r²SCAN+rVV10 gives the reaction [C4H9O3P]H* + HfCl4 → [C4H9O3P]HfCl3* + HCl at a full inhibitor layer of butylphosphonic acid (bound by BuPO3H2 + OH* → PC4H10O3* + H2O; 1.4 per nm²) on a-WO3 with 4.1 OH/nm² (W native oxide model) (1.46 nm² surface unit cell) (remark: an unconfirmed saddle; one patch of a glass that a learned potential made) a Bader charge on the reacting O atom in the transition state of -1.49 e, a Bader charge on the reacting H atom in the transition state of 0.52 e, a Bader charge on the reacting Hf atom in the transition state of 2.55 e and a Bader charge on the reacting Cl atom in the transition state of -0.51 e.
r²SCAN+rVV10 gives the reaction Ru(tmm)(CO)3 → Ru(tmm)(CO)2* + CO (Ru(tmm)(CO)3 = tricarbonyl(trimethylenemethane)ruthenium) at a full inhibitor layer of (dimethylamino)trimethylsilane (bound by SiMe3(NMe2) + H* → SiC3H9* + C2H7N; 2.5 per nm²) on hydroxylated SiO2(101) in the α-cristobalite phase with 4.9 single (Q³) silanol sites per nm² (1.63 nm² surface unit cell) a Bader charge on the reacting O atom in the transition state of -1.44 e, a Bader charge on the reacting Ru atom in the transition state of 0.89 e and a Bader charge on the reacting C atom in the transition state of 1.10 e.